Computed values

## MoKCsOF₅ [Imm2]
GGA-PBEsol results
maximum spin magnetic moment on a single atom: 0.849 μB

## AlGa₄PN₆ [R3], on the lattice of Ga4AlBN6
r²SCAN results
elastic modulus C11: 363.6 GPa
elastic modulus C12: 170.4 GPa
elastic modulus C13: 192.8 GPa
elastic modulus C33: 469.2 GPa
elastic modulus C44: -67.78 GPa

## C₃₄H₂₈N₄ [C2/m], at 3 GPa
r2SCANh results
calculated smallest direct gap: 1.561 eV

## HfFePd6 [P4/mmm], -2.4% biaxial strain in the (001) plane
GGA-PBEsol results
V/N: 14 Å³/atom

## Ir₄Zr₄Si₃Ge [Pm], -3% uniaxial strain along [100]
HSE results
V/N: 16 Å³/atom

## In₂AgAsSe₂ [I4̄m2]
WC results
softest optical mode frequency at q = 0 (negative if unstable): 27.93 cm⁻¹

## Ag4Au5Zn [P2/m], +0.5% uniaxial strain along [100]
MGGAC results
average DOS within approximately ±0.2 eV of the Fermi level: 0.264 states/eV per atom

## TaCsI₆ [C2/m]
vdW-DF-C09 results
calculated E_gap: 0.4 eV